With rev-vdW-DF2, we obtain for solid W(C9H14Si)(CO)3 (C9H14Si has SMILES C[Si](C)(C)c1ccccc1) (molecular crystal, space group P-1, 2 formula units per primitive cell, hypothetical packing copied from the Mo analogue) a mean W–C bond distance of 2.243 Å, a smallest intermolecular O–H separation of 2.43 Å, a smallest intermolecular C–H separation of 2.78 Å, a smallest intermolecular H–H separation of 2.22 Å and a smallest intermolecular W–O separation of 4.30 Å.

With rev-vdW-DF2, we obtain for bulk solid W(C5H5)(CO)3H (molecular crystal, space group P21/c, 4 formula units per primitive cell) a mean W–C bond distance of 2.215 Å, a smallest intermolecular O–H separation of 2.43 Å, a smallest intermolecular O–C separation of 3.02 Å, a smallest intermolecular H–H separation of 2.31 Å and a smallest intermolecular W–O separation of 3.94 Å.

Calculations on solid W(C3H6N2)(CO)5 (C3H6N2 has SMILES [C-]1=[NH+]CCN1) (molecular crystal, space group P-1, 2 formula units per primitive cell) with rev-vdW-DF2 yield a mean W–C bond distance of 2.069 Å, a smallest intermolecular O–H separation of 2.08 Å, a smallest intermolecular O–N separation of 3.05 Å, a smallest intermolecular O–C separation of 3.19 Å and a smallest intermolecular W–O separation of 4.12 Å.